Relaxed structures from a DFT study of CdSe (F-43m); in shear on (111) along [11-2]

They can include metastable forms, forms that only their symmetry keeps from distorting, and reference structures, such as a clean host or a free molecule. Many lattices were held, and may come from another functional.

The crystal (CdSe), relaxed in r2SCAN with its shear strain held at 1.4% and its other strains free:
{"group": "Cm", "cell": {"a": 7.473, "b": 4.346, "c": 4.359, "beta": 125.57}, "sites": [["Cd", "2a", 0.4997, 0.5, 0.9994], ["Se", "2a", 0.2503, 0.5, 0.2506]]}

The crystal (CdSe), relaxed in r2SCAN with its shear strain held at 3.5% and its other strains free:
{"group": "Cm", "cell": {"a": 7.423, "b": 4.363, "c": 4.396, "beta": 126.06}, "sites": [["Cd", "2a", 0.4992, 0.5, 0.9985], ["Se", "2a", 0.2508, 0.5, 0.2515]]}

The crystal (CdSe), relaxed in r2SCAN with its shear strain held at 7% and its other strains free:
{"group": "Cm", "cell": {"a": 7.343, "b": 4.394, "c": 4.458, "beta": 126.95}, "sites": [["Cd", "2a", 0.4983, 0.5, 0.9973], ["Se", "2a", 0.2517, 0.5, 0.2527]]}

The crystal (CdSe), relaxed in r2SCAN with its shear strain held at 10.5% and its other strains free:
{"group": "Cm", "cell": {"a": 7.269, "b": 4.426, "c": 4.518, "beta": 127.94}, "sites": [["Cd", "2a", 0.4976, 0.5, 0.9965], ["Se", "2a", 0.2524, 0.5, 0.2535]]}

The crystal (CdSe), relaxed in r2SCAN with its shear strain held at 14% and its other strains free:
{"group": "Cm", "cell": {"a": 7.197, "b": 4.459, "c": 4.576, "beta": 128.96}, "sites": [["Cd", "2a", 0.4968, 0.5, 0.9956], ["Se", "2a", 0.2532, 0.5, 0.2544]]}

The crystal (CdSe), relaxed in r2SCAN with its shear strain held at 17.5% and its other strains free:
{"group": "Cm", "cell": {"a": 7.132, "b": 4.492, "c": 4.634, "beta": 130.06}, "sites": [["Cd", "2a", 0.496, 0.5, 0.995], ["Se", "2a", 0.254, 0.5, 0.255]]}

The crystal (CdSe), relaxed in r2SCAN with its shear strain held at 21% and its other strains free:
{"group": "Cm", "cell": {"a": 7.065, "b": 4.526, "c": 4.69, "beta": 131.14}, "sites": [["Cd", "2a", 0.4953, 0.5, 0.9943], ["Se", "2a", 0.2547, 0.5, 0.2557]]}

The crystal (CdSe), relaxed in r2SCAN with its shear strain held at 24.5% and its other strains free:
{"group": "Cm", "cell": {"a": 7.008, "b": 4.555, "c": 4.747, "beta": 132.29}, "sites": [["Cd", "2a", 0.4942, 0.5, 0.9935], ["Se", "2a", 0.2558, 0.5, 0.2565]]}

The crystal (CdSe), relaxed in r2SCAN with its shear strain held at 28% and its other strains free:
{"group": "Cm", "cell": {"a": 6.954, "b": 4.584, "c": 4.803, "beta": 133.46}, "sites": [["Cd", "2a", 0.493, 0.5, 0.9926], ["Se", "2a", 0.257, 0.5, 0.2574]]}

The crystal (CdSe), relaxed in r2SCAN with its shear strain held at 31.5% and its other strains free:
{"group": "Cm", "cell": {"a": 6.911, "b": 4.608, "c": 4.862, "beta": 134.67}, "sites": [["Cd", "2a", 0.4915, 0.5, 0.9915], ["Se", "2a", 0.2585, 0.5, 0.2585]]}

The crystal (CdSe), relaxed in r2SCAN with its shear strain held at 35% and its other strains free:
{"group": "Cm", "cell": {"a": 6.858, "b": 4.624, "c": 4.787, "beta": 134.14}, "sites": [["Cd", "2a", 0.0003, 0, 0.0107], ["Se", "2a", 0.4997, 0, 0.7393]]}

The crystal (CdSe), relaxed in r2SCAN with its shear strain held at 38.5% and its other strains free:
{"group": "Cm", "cell": {"a": 6.814, "b": 4.624, "c": 4.67, "beta": 132.92}, "sites": [["Cd", "2a", 0.0006, 0, 0.0144], ["Se", "2a", 0.4994, 0, 0.7356]]}

The crystal (CdSe), relaxed in r2SCAN with its shear strain held at 42% and its other strains free:
{"group": "Cm", "cell": {"a": 6.781, "b": 4.612, "c": 4.561, "beta": 131.71}, "sites": [["Cd", "2a", 0.001, 0, 0.0194], ["Se", "2a", 0.499, 0, 0.7306]]}

The crystal (CdSe), relaxed in r2SCAN with its shear strain held at 49% and its other strains free:
{"group": "Cm", "cell": {"a": 6.763, "b": 4.531, "c": 4.371, "beta": 129.4}, "sites": [["Cd", "2a", 0.0013, 0, 0.0341], ["Se", "2a", 0.4987, 0, 0.7159]]}

The crystal (CdSe), relaxed in r2SCAN with its shear strain held at 47.25% and its other strains free:
{"group": "Cm", "cell": {"a": 6.758, "b": 4.563, "c": 4.413, "beta": 129.94}, "sites": [["Cd", "2a", 0.0013, 0, 0.0292], ["Se", "2a", 0.4987, 0, 0.7208]]}

The crystal (CdSe), relaxed in r2SCAN with its shear strain held at 45.5% and its other strains free:
{"group": "Cm", "cell": {"a": 6.761, "b": 4.586, "c": 4.459, "beta": 130.53}, "sites": [["Cd", "2a", 0.0012, 0, 0.0253], ["Se", "2a", 0.4988, 0, 0.7247]]}

The crystal (CdSe), relaxed in PBEsol with its shear strain held at 1.4% and its other strains free:
{"group": "Cm", "cell": {"a": 7.415, "b": 4.312, "c": 4.326, "beta": 125.56}, "sites": [["Cd", "2a", 0.4996, 0.5, 0.9993], ["Se", "2a", 0.2504, 0.5, 0.2507]]}

The crystal (CdSe), relaxed in PBEsol with its shear strain held at 3.5% and its other strains free:
{"group": "Cm", "cell": {"a": 7.365, "b": 4.329, "c": 4.362, "beta": 126.05}, "sites": [["Cd", "2a", 0.4992, 0.5, 0.9985], ["Se", "2a", 0.2508, 0.5, 0.2515]]}

The crystal (CdSe), relaxed in PBEsol with its shear strain held at 7% and its other strains free:
{"group": "Cm", "cell": {"a": 7.286, "b": 4.359, "c": 4.423, "beta": 126.94}, "sites": [["Cd", "2a", 0.4983, 0.5, 0.9973], ["Se", "2a", 0.2517, 0.5, 0.2527]]}

The crystal (CdSe), relaxed in PBEsol with its shear strain held at 10.5% and its other strains free:
{"group": "Cm", "cell": {"a": 7.211, "b": 4.391, "c": 4.483, "beta": 127.9}, "sites": [["Cd", "2a", 0.4976, 0.5, 0.9963], ["Se", "2a", 0.2524, 0.5, 0.2537]]}

The crystal (CdSe), relaxed in PBEsol with its shear strain held at 14% and its other strains free:
{"group": "Cm", "cell": {"a": 7.141, "b": 4.422, "c": 4.541, "beta": 128.94}, "sites": [["Cd", "2a", 0.4968, 0.5, 0.9955], ["Se", "2a", 0.2532, 0.5, 0.2545]]}

The crystal (CdSe), relaxed in PBEsol with its shear strain held at 17.5% and its other strains free:
{"group": "Cm", "cell": {"a": 7.074, "b": 4.455, "c": 4.598, "beta": 130.01}, "sites": [["Cd", "2a", 0.496, 0.5, 0.9948], ["Se", "2a", 0.254, 0.5, 0.2552]]}

The crystal (CdSe), relaxed in PBEsol with its shear strain held at 21% and its other strains free:
{"group": "Cm", "cell": {"a": 7.012, "b": 4.487, "c": 4.655, "beta": 131.14}, "sites": [["Cd", "2a", 0.4952, 0.5, 0.9942], ["Se", "2a", 0.2548, 0.5, 0.2558]]}

The crystal (CdSe), relaxed in PBEsol with its shear strain held at 24.5% and its other strains free:
{"group": "Cm", "cell": {"a": 6.953, "b": 4.519, "c": 4.71, "beta": 132.28}, "sites": [["Cd", "2a", 0.4942, 0.5, 0.9934], ["Se", "2a", 0.2558, 0.5, 0.2566]]}

The crystal (CdSe), relaxed in PBEsol with its shear strain held at 28% and its other strains free:
{"group": "Cm", "cell": {"a": 6.902, "b": 4.547, "c": 4.766, "beta": 133.48}, "sites": [["Cd", "2a", 0.4931, 0.5, 0.9927], ["Se", "2a", 0.2569, 0.5, 0.2573]]}

The crystal (CdSe), relaxed in PBEsol with its shear strain held at 31.5% and its other strains free:
{"group": "Cm", "cell": {"a": 6.852, "b": 4.572, "c": 4.822, "beta": 134.65}, "sites": [["Cd", "2a", 0.4917, 0.5, 0.9915], ["Se", "2a", 0.2583, 0.5, 0.2585]]}

The crystal (CdSe), relaxed in PBEsol with its shear strain held at 35% and its other strains free:
{"group": "Cm", "cell": {"a": 6.801, "b": 4.588, "c": 4.747, "beta": 134.13}, "sites": [["Cd", "2a", 0.0002, 0, 0.0106], ["Se", "2a", 0.4998, 0, 0.7394]]}

The crystal (CdSe), relaxed in PBEsol with its shear strain held at 38.5% and its other strains free:
{"group": "Cm", "cell": {"a": 6.75, "b": 4.594, "c": 4.625, "beta": 132.89}, "sites": [["Cd", "2a", 0.0007, 0, 0.014], ["Se", "2a", 0.4993, 0, 0.736]]}

The crystal (CdSe), relaxed in PBEsol with its shear strain held at 49% and its other strains free:
{"group": "Cm", "cell": {"a": 6.691, "b": 4.504, "c": 4.323, "beta": 129.33}, "sites": [["Cd", "2a", 0.0014, 0, 0.034], ["Se", "2a", 0.4986, 0, 0.716]]}

The crystal (CdSe), relaxed in PBEsol with its shear strain held at 47.25% and its other strains free:
{"group": "Cm", "cell": {"a": 6.685, "b": 4.536, "c": 4.365, "beta": 129.86}, "sites": [["Cd", "2a", 0.0015, 0, 0.0291], ["Se", "2a", 0.4985, 0, 0.7209]]}

The crystal (CdSe), relaxed in PBEsol with its shear strain held at 43.78% and its other strains free:
{"group": "Cm", "cell": {"a": 6.699, "b": 4.575, "c": 4.46, "beta": 131.05}, "sites": [["Cd", "2a", 0.0012, 0, 0.0217], ["Se", "2a", 0.4988, 0, 0.7283]]}

The crystal (CdSe), relaxed in PBEsol with its shear strain held at 45.5% and its other strains free:
{"group": "Cm", "cell": {"a": 6.69, "b": 4.559, "c": 4.412, "beta": 130.45}, "sites": [["Cd", "2a", 0.0014, 0, 0.0251], ["Se", "2a", 0.4986, 0, 0.7249]]}

The crystal (CdSe), relaxed in PBEsol with its shear strain held at 42% and its other strains free:
{"group": "Cm", "cell": {"a": 6.712, "b": 4.585, "c": 4.514, "beta": 131.64}, "sites": [["Cd", "2a", 0.0012, 0, 0.019], ["Se", "2a", 0.4988, 0, 0.731]]}

The crystal (CdSe), relaxed in RPBE with the lattice free:
{"group": "F-43m", "cell": {"a": 6.284}, "sites": [["Cd", "4a", 0, 0, 0], ["Se", "4d", 0.25, 0.25, 0.75]]}

The crystal (CdSe), relaxed in RPBE with its shear strain held at 1.4% and its other strains free:
{"group": "Cm", "cell": {"a": 7.661, "b": 4.455, "c": 4.469, "beta": 125.56}, "sites": [["Cd", "2a", 0.4997, 0.5, 0.9995], ["Se", "2a", 0.2503, 0.5, 0.2505]]}

The crystal (CdSe), relaxed in RPBE with its shear strain held at 3.5% and its other strains free:
{"group": "Cm", "cell": {"a": 7.611, "b": 4.47, "c": 4.509, "beta": 126.02}, "sites": [["Cd", "2a", 0.4992, 0.5, 0.9985], ["Se", "2a", 0.2508, 0.5, 0.2515]]}

The crystal (CdSe), relaxed in RPBE with its shear strain held at 7% and its other strains free:
{"group": "Cm", "cell": {"a": 7.53, "b": 4.499, "c": 4.572, "beta": 126.9}, "sites": [["Cd", "2a", 0.4985, 0.5, 0.9975], ["Se", "2a", 0.2515, 0.5, 0.2525]]}

The crystal (CdSe), relaxed in RPBE with its shear strain held at 10.5% and its other strains free:
{"group": "Cm", "cell": {"a": 7.455, "b": 4.528, "c": 4.636, "beta": 127.85}, "sites": [["Cd", "2a", 0.4978, 0.5, 0.9966], ["Se", "2a", 0.2522, 0.5, 0.2534]]}

The crystal (CdSe), relaxed in RPBE with its shear strain held at 14% and its other strains free:
{"group": "Cm", "cell": {"a": 7.388, "b": 4.558, "c": 4.699, "beta": 128.89}, "sites": [["Cd", "2a", 0.497, 0.5, 0.9958], ["Se", "2a", 0.253, 0.5, 0.2542]]}

The crystal (CdSe), relaxed in RPBE with its shear strain held at 17.5% and its other strains free:
{"group": "Cm", "cell": {"a": 7.323, "b": 4.587, "c": 4.761, "beta": 129.95}, "sites": [["Cd", "2a", 0.4963, 0.5, 0.9951], ["Se", "2a", 0.2537, 0.5, 0.2549]]}

The crystal (CdSe), relaxed in RPBE with its shear strain held at 21% and its other strains free:
{"group": "Cm", "cell": {"a": 7.265, "b": 4.615, "c": 4.823, "beta": 131.08}, "sites": [["Cd", "2a", 0.4954, 0.5, 0.9945], ["Se", "2a", 0.2546, 0.5, 0.2555]]}

The crystal (CdSe), relaxed in RPBE with its shear strain held at 24.5% and its other strains free:
{"group": "Cm", "cell": {"a": 7.212, "b": 4.642, "c": 4.884, "beta": 132.22}, "sites": [["Cd", "2a", 0.4945, 0.5, 0.9937], ["Se", "2a", 0.2555, 0.5, 0.2563]]}

The crystal (CdSe), relaxed in RPBE with its shear strain held at 28% and its other strains free:
{"group": "Cm", "cell": {"a": 7.165, "b": 4.666, "c": 4.946, "beta": 133.4}, "sites": [["Cd", "2a", 0.4933, 0.5, 0.9929], ["Se", "2a", 0.2567, 0.5, 0.2571]]}

The crystal (CdSe), relaxed in RPBE with its shear strain held at 31.5% and its other strains free:
{"group": "Cm", "cell": {"a": 7.125, "b": 4.686, "c": 5.009, "beta": 134.59}, "sites": [["Cd", "2a", 0.492, 0.5, 0.9919], ["Se", "2a", 0.258, 0.5, 0.2581]]}

The crystal (CdSe), relaxed in RPBE with its shear strain held at 35% and its other strains free:
{"group": "Cm", "cell": {"a": 7.075, "b": 4.701, "c": 4.945, "beta": 134.18}, "sites": [["Cd", "2a", 0.0003, 0, 0.01], ["Se", "2a", 0.4997, 0, 0.74]]}

The crystal (CdSe), relaxed in RPBE with its shear strain held at 38.5% and its other strains free:
{"group": "Cm", "cell": {"a": 7.022, "b": 4.709, "c": 4.821, "beta": 132.94}, "sites": [["Cd", "2a", 0.0007, 0, 0.0126], ["Se", "2a", 0.4993, 0, 0.7374]]}

The crystal (CdSe), relaxed in RPBE with its shear strain held at 42% and its other strains free:
{"group": "Cm", "cell": {"a": 6.977, "b": 4.709, "c": 4.704, "beta": 131.67}, "sites": [["Cd", "2a", 0.0012, 0, 0.016], ["Se", "2a", 0.4988, 0, 0.734]]}

The crystal (CdSe), relaxed in RPBE with its shear strain held at 45.5% and its other strains free:
{"group": "Cm", "cell": {"a": 6.941, "b": 4.699, "c": 4.594, "beta": 130.38}, "sites": [["Cd", "2a", 0.0017, 0, 0.0202], ["Se", "2a", 0.4983, 0, 0.7298]]}

The crystal (CdSe), relaxed in RPBE with its shear strain held at 49% and its other strains free:
{"group": "Cm", "cell": {"a": 6.919, "b": 4.672, "c": 4.494, "beta": 129.11}, "sites": [["Cd", "2a", 0.0022, 0, 0.0261], ["Se", "2a", 0.4978, 0, 0.7239]]}

The crystal (CdSe), relaxed in RPBE with its shear strain held at 56% and its other strains free:
{"group": "Cm", "cell": {"a": 6.914, "b": 4.57, "c": 4.313, "beta": 126.7}, "sites": [["Cd", "2a", 0.0028, 0, 0.043], ["Se", "2a", 0.4972, 0, 0.707]]}

The crystal (CdSe), relaxed in RPBE with its shear strain held at 52.5% and its other strains free:
{"group": "Cm", "cell": {"a": 6.906, "b": 4.634, "c": 4.399, "beta": 127.85}, "sites": [["Cd", "2a", 0.0027, 0, 0.0332], ["Se", "2a", 0.4973, 0, 0.7168]]}

The crystal (CdSe), relaxed in RPBE with its shear strain held at 54.25% and its other strains free:
{"group": "Cm", "cell": {"a": 6.906, "b": 4.606, "c": 4.355, "beta": 127.25}, "sites": [["Cd", "2a", 0.0028, 0, 0.0376], ["Se", "2a", 0.4972, 0, 0.7124]]}
